Simulation summary

According to r2SCAN meta-GGA, LaAg2Al4Si (space group P4/nmm) has a ⟨ε2^inter⟩ (800–2500 nm) of 32. At the r2SCAN+rVV10 level, Y3RhTe (space group P21/m) shows a ⟨ε2^inter⟩ (800–2500 nm) of 23. According to r2SCAN meta-GGA, InPtTh (space group P-62m, no. 189) has a ⟨ε2^inter⟩ (800–2500 nm) of 29. According to r2SCAN meta-GGA, TiHfN (space group C2/m, no. 12) has a ⟨ε2^inter⟩ (800–2500 nm) of 24. At the r2SCAN meta-GGA level, Al2Ir2Ba (space group P4/nmm, no. 129) shows a ⟨ε2^inter⟩ (800–2500 nm) of 26. According to r2SCAN+rVV10, Co2SeS3 (space group P-3m1, no. 164) has a ⟨ε2^inter⟩ (800–2500 nm) of 25. According to r2SCAN meta-GGA, GaAu4Cu4 (space group I4/mmm, no. 139) has a ⟨ε2^inter⟩ (800–2500 nm) of 32. According to r2SCAN meta-GGA, Zn4Ba3Si4 (space group Immm, no. 71) has a ⟨ε2^inter⟩ (800–2500 nm) of 15.